Compound & Method & Remark & Result \\
\hline
NbRu (101)/cubic ZnS (110) interface & r2SCAN+rVV10 & this method failed a lab check: work of separation & work of separation 2.03 J/m² \\
Fm-3m NiSi2(111) on P63/m Si3N4(0001) & r2SCAN+rVV10 & this method failed a lab check: work of separation & work of separation 3.01 J/m² \\
cubic GeTe (100)/SrO (100) interface & r2SCAN+rVV10 & - & work of separation 0.66 J/m²; shortest distance across 1.86 Å; interface dipole 2.00 eV \\
Nb₃Au (111)/Pd (111) interface & r2SCAN+rVV10 & - & work of separation 4.66 J/m²; shortest distance across 2.53 Å; contact potential -1.37 eV \\
LaZn (110)/ScAl₃N₄ (010) [wurtzite (11-20)] interface & r2SCAN+rVV10 & this method failed a lab check: work of separation & work of separation 1.58 J/m² \\
HfPdSn (110)/KDyS₂ (101̄4) interface & r2SCAN+rVV10 & - & work of separation 0.97 J/m²; shortest distance across 2.53 Å; interface dipole 1.40 eV \\
P6/mmm AlB2(0001) on P63/mmc Ti3Al(0001) & r2SCAN+rVV10 & - & work of separation 6.44 J/m²; shortest distance across 2.35 Å; contact potential 1.58 eV \\
BaAg₅ (101̄0)/Co₂Al₉ (001) interface & r2SCAN+rVV10 & - & work of separation 1.96 J/m²; shortest distance across 2.50 Å; contact potential -0.22 eV \\
Ia-3 Sc2O3(110) on Fm-3m HfO2(110) & r2SCAN+rVV10 & - & work of separation 3.30 J/m²; shortest distance across 2.04 Å; interface dipole -0.37 eV \\
Im-3m Mo(110) on P-6m2 LiPd(10-11) & r2SCAN+rVV10 & - & work of separation 3.19 J/m²; shortest distance across 2.60 Å; contact potential 0.90 eV \\
TiB₂ (0001)/Ta₃N₅ (001) interface & r2SCAN+rVV10 & this method failed a lab check: work of separation & work of separation 4.64 J/m² \\
Sr₂Ru₃O₁₀ (110)/Ti₂AlN (0001) interface & r2SCAN+rVV10 & - & work of separation 8.63 J/m²; shortest distance across 1.87 Å; contact potential 0.49 eV \\
Fd-3m HfW2(111) on Fd-3m HfMo2(111) & r2SCAN+rVV10 & - & work of separation 7.22 J/m²; shortest distance across 2.67 Å; contact potential 1.43 eV \\
BL TaSe₂I₂ & r2SCAN+rVV10 & this method failed a lab check: work of separation & work of separation 0.221 J/m² \\
CuZn(110) on MoSi2(101) (molybdenum disilicide structure) & r2SCAN+rVV10 & - & work of separation 2.98 J/m²; work of adhesion (at most twice the metal's surface energy) 2.98 J/m²; contact angle 32 degrees; spacing 1.82 Å \\
BaCO₃ (100)/ThO₂ (111) interface & r2SCAN+rVV10 & - & work of separation 0.65 J/m²; shortest distance across 2.41 Å; interface dipole -0.46 eV \\